First-principles data

Q: What does transition-state theory on r2SCAN-D4//PBE0-D3(BJ) give for the gas-phase reaction SnMe3(NHEt) → SnHMe3 + HN=CHMe (remark: not checked against measurements)?
A: The common logarithm of the unimolecular rate coefficient in the high-pressure limit (s⁻¹), 200 °C is -11.8, the common logarithm of the unimolecular rate coefficient in the high-pressure limit (s⁻¹), 300 °C is -7.5 and the common logarithm of the unimolecular rate coefficient in the high-pressure limit (s⁻¹), 400 °C is -4.4.

Task: estimate the transition-state theory on ωB97M-V//PBE0-D3(BJ) result for the gas-phase reaction InCl2(NiPr2) → InHCl2 + iPrN=CMe2 (remark: not checked against measurements).
Answer: common logarithm of the unimolecular rate coefficient in the high-pressure limit (s⁻¹), 200 °C -2.7, common logarithm of the unimolecular rate coefficient in the high-pressure limit (s⁻¹), 300 °C 0.1 and common logarithm of the unimolecular rate coefficient in the high-pressure limit (s⁻¹), 400 °C 2.0

Q: What does transition-state theory on PBE0-D3(BJ) give for the gas-phase reaction SiH3Br → SiH2 + HBr (remark: not checked against measurements; the saddle lies below the separated products)?
A: The common logarithm of the unimolecular rate coefficient in the high-pressure limit (s⁻¹), 200 °C is -18.1, the common logarithm of the unimolecular rate coefficient in the high-pressure limit (s⁻¹), 300 °C is -12.0 and the common logarithm of the unimolecular rate coefficient in the high-pressure limit (s⁻¹), 400 °C is -7.9.

Q: What does transition-state theory on CCSD(T)//PBE0-D3(BJ) give for the gas-phase reaction SiCl3(NHEt) → SiCl3(NH2) + C2H4 (remark: not checked against measurements)?
A: The common logarithm of the unimolecular rate coefficient in the high-pressure limit (s⁻¹), 200 °C is -21.3, the common logarithm of the unimolecular rate coefficient in the high-pressure limit (s⁻¹), 300 °C is -15.2 and the common logarithm of the unimolecular rate coefficient in the high-pressure limit (s⁻¹), 400 °C is -10.9.

Task: estimate the transition-state theory on PBE0-D3(BJ) result for the gas-phase reaction AlH2(vinyl) → AlH3 + C2H2 (remark: not checked against measurements; the saddle lies below the separated products).
Answer: common logarithm of the unimolecular rate coefficient in the high-pressure limit (s⁻¹), 200 °C -7.5, common logarithm of the unimolecular rate coefficient in the high-pressure limit (s⁻¹), 300 °C -3.8 and common logarithm of the unimolecular rate coefficient in the high-pressure limit (s⁻¹), 400 °C -1.3

Q: What does transition-state theory on r2SCAN-D4//PBE0-D3(BJ) give for the gas-phase reaction SnCl3(NEt2) → SnCl3(NHEt) + C2H4 (remark: not checked against measurements)?
A: The common logarithm of the unimolecular rate coefficient in the high-pressure limit (s⁻¹), 200 °C is -13.0, the common logarithm of the unimolecular rate coefficient in the high-pressure limit (s⁻¹), 300 °C is -8.3 and the common logarithm of the unimolecular rate coefficient in the high-pressure limit (s⁻¹), 400 °C is -5.1.

Q: What does transition-state theory on r2SCAN-D4//PBE0-D3(BJ) give for the gas-phase reaction GeH3(OEt) → GeH3(OH) + C2H4 (remark: not checked against measurements)?
A: The common logarithm of the unimolecular rate coefficient in the high-pressure limit (s⁻¹), 200 °C is -13.4, the common logarithm of the unimolecular rate coefficient in the high-pressure limit (s⁻¹), 300 °C is -8.7 and the common logarithm of the unimolecular rate coefficient in the high-pressure limit (s⁻¹), 400 °C is -5.3.

Task: estimate the transition-state theory on CCSD(T)//PBE0-D3(BJ) result for the gas-phase reaction SnH3(NEtMe) → SnH2 + HNEtMe (remark: not checked against measurements).
Answer: common logarithm of the unimolecular rate coefficient in the high-pressure limit (s⁻¹), 200 °C -6.8, common logarithm of the unimolecular rate coefficient in the high-pressure limit (s⁻¹), 300 °C -3.3 and common logarithm of the unimolecular rate coefficient in the high-pressure limit (s⁻¹), 400 °C -0.8

Task: estimate the transition-state theory on r2SCAN-D4//PBE0-D3(BJ) result for the gas-phase reaction SiH3(NHEt) → SiH3(NH2) + C2H4 (remark: not checked against measurements).
Answer: common logarithm of the unimolecular rate coefficient in the high-pressure limit (s⁻¹), 200 °C -18.4, common logarithm of the unimolecular rate coefficient in the high-pressure limit (s⁻¹), 300 °C -12.8 and common logarithm of the unimolecular rate coefficient in the high-pressure limit (s⁻¹), 400 °C -8.9

Q: What does transition-state theory on PBE0-D3(BJ) give for the gas-phase reaction BH2(OMe) → BH + MeOH (remark: not checked against measurements; the saddle lies below the separated products)?
A: The common logarithm of the unimolecular rate coefficient in the high-pressure limit (s⁻¹), 200 °C is -39.4, the common logarithm of the unimolecular rate coefficient in the high-pressure limit (s⁻¹), 300 °C is -29.5 and the common logarithm of the unimolecular rate coefficient in the high-pressure limit (s⁻¹), 400 °C is -22.5.

Q: What does transition-state theory on ωB97M(2)//ωB97M-V give for the gas-phase reaction W(OtBu)5 → W(OH)(OtBu)4 + Me2C=CH2 (remark: not checked against measurements; the functionals disagree widely)?
A: The common logarithm of the unimolecular rate coefficient in the high-pressure limit (s⁻¹), 200 °C is -5.5, the common logarithm of the unimolecular rate coefficient in the high-pressure limit (s⁻¹), 300 °C is -2.2 and the common logarithm of the unimolecular rate coefficient in the high-pressure limit (s⁻¹), 400 °C is 0.2.

Q: What does transition-state theory on ωB97M-V//PBE0-D3(BJ) give for the gas-phase reaction AlCl2(NHiPr) → AlHCl2 + HN=CMe2 (remark: not checked against measurements; the saddle lies below the separated products)?
A: The common logarithm of the unimolecular rate coefficient in the high-pressure limit (s⁻¹), 200 °C is -1.4, the common logarithm of the unimolecular rate coefficient in the high-pressure limit (s⁻¹), 300 °C is 1.1 and the common logarithm of the unimolecular rate coefficient in the high-pressure limit (s⁻¹), 400 °C is 3.0.

Task: estimate the transition-state theory on ωB97M(2)//PBE0-D3(BJ) result for the gas-phase reaction ZnMe(O2CH) → ZnHMe + CO2 (remark: not checked against measurements).
Answer: common logarithm of the unimolecular rate coefficient in the high-pressure limit (s⁻¹), 200 °C -2.9, common logarithm of the unimolecular rate coefficient in the high-pressure limit (s⁻¹), 300 °C 0.0 and common logarithm of the unimolecular rate coefficient in the high-pressure limit (s⁻¹), 400 °C 2.1

Q: What does transition-state theory on PBE0-D3(BJ) give for the gas-phase reaction GeH3(NHMe) → GeH4 + HN=CH2 (remark: not checked against measurements)?
A: The common logarithm of the unimolecular rate coefficient in the high-pressure limit (s⁻¹), 200 °C is -24.4, the common logarithm of the unimolecular rate coefficient in the high-pressure limit (s⁻¹), 300 °C is -17.9 and the common logarithm of the unimolecular rate coefficient in the high-pressure limit (s⁻¹), 400 °C is -13.3.

Task: estimate the transition-state theory on ωB97M-V//PBE0-D3(BJ) result for the gas-phase reaction ZnMe(vinyl) → ZnHMe + C2H2 (remark: not checked against measurements).
Answer: common logarithm of the unimolecular rate coefficient in the high-pressure limit (s⁻¹), 200 °C -13.3, common logarithm of the unimolecular rate coefficient in the high-pressure limit (s⁻¹), 300 °C -8.6 and common logarithm of the unimolecular rate coefficient in the high-pressure limit (s⁻¹), 400 °C -5.3

Q: What does transition-state theory on ωB97M-V//PBE0-D3(BJ) give for the gas-phase reaction WO2HI → WO2 + HI (remark: not checked against measurements; the saddle lies below the separated products; spin-contaminated)?
A: The common logarithm of the unimolecular rate coefficient in the high-pressure limit (s⁻¹), 200 °C is -22.8, the common logarithm of the unimolecular rate coefficient in the high-pressure limit (s⁻¹), 300 °C is -16.0 and the common logarithm of the unimolecular rate coefficient in the high-pressure limit (s⁻¹), 400 °C is -11.1.